First-principles data

Fe3AlSi2 (space group P4/mmm) by RPBE → RPBE-calculated oxygen adsorption energy ΔE_O* -0.615 eV